## Al in +2.5% strained Si(001) in the presence of Sb (Δμ = −0.13 eV)
LDA results
surface energy: 0.552 J/m²
clearing potential: -0.950 eV
mean surface stress: 0.304 N/m
distance to a phase boundary: 0.79 eV